Computed values

According to r2SCAN, AsP2O7 (P1) has a CBM effective mass of 4.70 mₑ.

At the r2SCAN level, Fe2Si3 (P-4c2) shows a CBM effective mass of 2.20 mₑ.

According to r2SCAN+rVV10, RbBiCuCl6 (C2) has a CBM effective mass of 7.20 mₑ.

According to r2SCAN, Bi3ScMo2O12 (C2/c) has a CBM effective mass of 3.50 mₑ.

At the r2SCAN level, NiIrSe6 (P-1) shows a CBM effective mass of 2.10 mₑ.

According to r2SCAN+U+rVV10, Tl3CuMn2Cl8 (P-3m1) has a CBM effective mass of 1.20 mₑ.

At the r2SCAN+U level, V(BF4)2 (C2/c) shows a CBM effective mass of 8.50 mₑ.

According to r2SCAN+rVV10, YAuTe2 (Cm) has a CBM effective mass of 0.48 mₑ.

At the r2SCAN+U level, Na2BiMoF8 (P2/m) shows a CBM effective mass of 0.87 mₑ.

According to r2SCAN+rVV10, Ba2Ca2P2S (I4/mmm) has a CBM effective mass of 0.36 mₑ.

At the r2SCAN level, Na2CdUS4 (P2/m) shows a CBM effective mass of 4.60 mₑ.

At the r2SCAN+rVV10 level, Rb8Sb2Se (Immm) shows a CBM effective mass of 0.21 mₑ.

According to r2SCAN, InRhO3 (Pnma) has a CBM effective mass of 0.68 mₑ.

At the r2SCAN+rVV10 level, difluorobenzene (P21/c) shows a CBM effective mass of 2.90 mₑ.

At the r2SCAN+rVV10 level, CsY2InSe4 (P-6m2) shows a CBM effective mass of 0.73 mₑ.

According to r2SCAN, Sr2OsN4 (P21/m) has a CBM effective mass of 1.20 mₑ.